{"formula": "monoclinic YLuO3", "sg": "P21/m", "case": "lattice fixed to that of LaYO3", "xc": "B3LYP", "calculated band gap [eV]": 4.74}
{"formula": "Li2Cd2PSb", "sg": "R3m", "xc": "PBEsol0", "calculated band gap [eV]": 0.95}
{"formula": "tetragonal AlInHgTe4", "sg": "I-4", "xc": "HISS+SOC", "calculated band gap [eV]": 1.54}
{"formula": "monoclinic MgV2O6 (magnesium metavanadate)", "sg": "C2/m", "case": "+1.6% isotropic strain within the (001) plane", "xc": "PBEsol+U", "remark": "doubtful: this method may have relaxed the cell to another structure than the given one", "calculated band gap [eV]": 2.78}
{"formula": "HfWGe2Si2", "sg": "P4mm", "xc": "HSE03+SOC", "calculated band gap [eV]": 0.00}
{"formula": "tetragonal Co3Ru3MoTi", "sg": "P-4m2", "xc": "BLYP", "calculated band gap [eV]": 0.00}
{"formula": "SiSn", "sg": "Imm2", "case": "at 2 GPa", "xc": "DFT-HSE06", "calculated band gap [eV]": 0.43}
{"formula": "tetragonal Ga2ZnMgSr", "sg": "I-4m2", "xc": "DFT-HSE06", "calculated band gap [eV]": 0.00}
{"formula": "triclinic ordered AuSeBr0.75Cl0.25", "sg": "P1", "xc": "DD-PBE0", "calculated band gap [eV]": 1.14}
{"formula": "MgGaScSe2Te2", "sg": "C2", "case": "on the lattice of MgGaAlSe2Te2", "xc": "DFT-HSE06", "calculated band gap [eV]": 1.91}
{"formula": "Cs2KCoH6", "sg": "Fm-3m", "xc": "DFT-HSE06", "calculated band gap [eV]": 4.14}
{"formula": "monoclinic ordered Cu2ZrSe1.5S1.5", "sg": "Cm", "xc": "DFT-HSE06", "calculated band gap [eV]": 1.22}